Computed values

We ran r2SCAN on Pd$_{3}$AuW$_{2}$ (Pmm2) and found that its longest Pd bond length in the first coordination shell is 2.853 Å.